Computed values

Crystal	Symmetry	Method	Remark	Result
NaBr(100) grown on TlI(001)	-	r2SCAN+rVV10	-	work of separation 0.269 J/m²; shortest distance across 3.18 Å; interface dipole -0.132 eV
Sr contact to Si(100)	-	r2SCAN with HSE06 band edges	-	electron barrier 0.136 eV; hole barrier 0.983 eV
KCl(100) grown on Cu2HgSiTe4(001)	-	r2SCAN+rVV10	-	work of separation 0.295 J/m²; shortest distance across 2.40 Å; interface dipole -1.03 eV
thorium hafnium copper oxide Th2Hf2Cu2O	I4/mmm	r²SCAN	the crystal is unstable	energy given off on taking up solid Mg 2.50 eV per Mg atom
CaMg2N2(0001) grown on Ca4As2O(001)	-	r2SCAN+rVV10	-	work of separation 0.852 J/m²; shortest distance across 2.42 Å; interface dipole -0.495 eV
NbAs(001) grown on CdO(100)	-	r2SCAN+rVV10	-	shortest distance across 2.13 Å; interface dipole 0.728 eV
a-SiO2/Au3Ba interface	-	r2SCAN with HSE06 band edges	a learned potential made the glass; doubtful	hole barrier 6.21 eV
Pd7Se4(100) contact to hexagonal GaN(11-20)	-	r2SCAN+rVV10 with HSE06 band edges	this method failed a lab check: a barrier's change between two metals on one substrate	electron barrier 1.58 eV; hole barrier 1.62 eV